{"formula": "amorphous InGaZnO4 of low density (5.24 g/cm³)", "case": "random O atom, defect-free", "xc": "r²SCAN with half a core hole", "remark": "such values missed their lab check; a learned potential made the glass", "centroid of the O K-edge absorption (over 528 to 548 eV, with 1 eV broadening, calibrated to ZnO's measured peak, mean over the 4 sites where it's bonded to 1 Ga and 2 Zn) [eV]": 539.04, "centroid of the O K-edge absorption (over 528 to 548 eV, with 1 eV broadening, calibrated to ZnO's measured peak, mean over the 3 sites where it's bonded to 2 In and 1 Ga) [eV]": 538.71, "centroid of the O K-edge absorption (over 528 to 548 eV, with 1 eV broadening, calibrated to ZnO's measured peak, mean over the 7 sites where it's bonded to 2 In and 2 Zn) [eV]": 538.69, "centroid of the O K-edge absorption (over 528 to 548 eV, with 1 eV broadening, calibrated to ZnO's measured peak, mean over the 6 sites where it's bonded to 1 In and 2 Ga) [eV]": 538.93, "centroid of the O K-edge absorption (over 528 to 548 eV, with 1 eV broadening, calibrated to ZnO's measured peak, mean over the 13 sites where it's bonded to 1 In, 1 Ga and 1 Zn) [eV]": 538.80, "centroid of the O K-edge absorption (over 528 to 548 eV, with 1 eV broadening, calibrated to ZnO's measured peak, mean over the 3 sites where it's bonded to 1 In, 1 Ga and 2 Zn) [eV]": 538.91}
{"formula": "amorphous oxide of In and Ga in the atomic ratio 1:1", "case": "random O atom, defects: none", "xc": "r²SCAN with half a core hole", "remark": "such values missed their lab check; a learned potential made the glass", "centroid of the O K-edge absorption (over 528 to 548 eV, with 1 eV broadening, calibrated to ZnO's measured peak, mean over the 3 sites where it's bonded to 4 In) [eV]": 538.23, "centroid of the O K-edge absorption (over 528 to 548 eV, with 1 eV broadening, calibrated to ZnO's measured peak, mean over the 17 sites where it's bonded to 1 In and 2 Ga) [eV]": 539.11}
{"formula": "In-Ga-Zn oxide (amorphous, 1:4:1 metal atomic ratio)", "case": "O atom (of those within 4 Å) whose 1s level changes most at an O vacancy (charge 0)", "xc": "r²SCAN with a full core hole", "remark": "such values missed their lab check; a learned potential made the glass; some sites may ionize in a larger cell; some sites include a lasting rearrangement of the glass", "centroid of the O K-edge absorption (over 528 to 548 eV, with 1 eV broadening, calibrated to ZnO's measured peak, mean over the 8 sites where it's bonded to 1 In and 2 Ga) [eV]": 538.61, "centroid of the O K-edge absorption (over 528 to 548 eV, with 1 eV broadening, calibrated to ZnO's measured peak, mean over the 3 sites where it's bonded to 1 In, 1 Ga and 1 Zn) [eV]": 538.73, "shift of the onset of the O K-edge absorption (relative to the same atom without the defect, mean over 32 sites) [eV]": -0.29, "shift of the onset of the O K-edge absorption (relative to the same atom without the defect, lowest of 32 sites) [eV]": -1.13, "shift of the onset of the O K-edge absorption (relative to the same atom without the defect, highest of 32 sites) [eV]": 0.78, "scatter (1σ) of the shift of the onset of the O K-edge absorption (over 32 sites) [eV]": 0.38}
{"formula": "amorphous In-Zn oxide (In:Zn = 1:5)", "case": "random O atom, defect-free", "xc": "r²SCAN with a full core hole", "remark": "such values missed their lab check; a learned potential made the glass", "centroid of the O K-edge absorption (over 528 to 548 eV, with 1 eV broadening, calibrated to ZnO's measured peak, mean over the 6 sites where it's bonded to 2 In and 2 Zn) [eV]": 538.56, "centroid of the O K-edge absorption (over 528 to 548 eV, with 1 eV broadening, calibrated to ZnO's measured peak, mean over the 4 sites where it's bonded to 1 In and 2 Zn) [eV]": 538.36, "centroid of the O K-edge absorption (over 528 to 548 eV, with 1 eV broadening, calibrated to ZnO's measured peak, mean over the 20 sites where it's bonded to 1 In and 3 Zn) [eV]": 538.63, "centroid of the O K-edge absorption (over 528 to 548 eV, with 1 eV broadening, calibrated to ZnO's measured peak, mean over the 16 sites where it's bonded to 4 Zn) [eV]": 538.56}
{"formula": "amorphous In-Ga-Zn oxide (In:Ga:Zn = 10:1:1)", "case": "random O atom, defect-free", "xc": "r²SCAN with half a core hole", "remark": "such values missed their lab check; a learned potential made the glass", "centroid of the O K-edge absorption (over 528 to 548 eV, with 1 eV broadening, calibrated to ZnO's measured peak, mean over the 6 sites where it's bonded to 3 In and 1 Zn) [eV]": 538.41, "centroid of the O K-edge absorption (over 528 to 548 eV, with 1 eV broadening, calibrated to ZnO's measured peak, mean over the 19 sites where it's bonded to 4 In) [eV]": 538.35}
{"formula": "In-Ga-Zn oxide (amorphous, 2:3:1 metal atomic ratio)", "case": "hydroxyl's O at interstitial H (charge +1)", "xc": "LAK with a full core hole on r²SCAN geometries", "remark": "such values missed their lab check; a learned potential made the glass; some sites aren't minima in HSE06; some sites include a lasting rearrangement of the glass", "centroid of the O K-edge absorption (over 528 to 548 eV, with 1 eV broadening, calibrated to ZnO's measured peak, highest of 34 sites) [eV]": 540.17, "scatter (1σ) of the centroid of the O K-edge absorption (over 34 sites) [eV]": 0.37, "centroid of the O K-edge absorption (over 528 to 548 eV, with 1 eV broadening, calibrated to ZnO's measured peak, mean over the 4 sites where it's bonded to 2 Ga) [eV]": 539.52, "centroid of the O K-edge absorption (over 528 to 548 eV, with 1 eV broadening, calibrated to ZnO's measured peak, mean over the 3 sites where it's bonded to 2 In and 1 Zn) [eV]": 539.51, "centroid of the O K-edge absorption (over 528 to 548 eV, with 1 eV broadening, calibrated to ZnO's measured peak, mean over the 6 sites where it's bonded to 3 In) [eV]": 539.14, "centroid of the O K-edge absorption (over 528 to 548 eV, with 1 eV broadening, calibrated to ZnO's measured peak, mean over the 9 sites where it's bonded to 1 In and 1 Ga) [eV]": 539.49}